[r²SCAN] MnNiN2(110) surface (I-42d, no. 122), 7.5-Å-thick slab: work function = 5.03 eV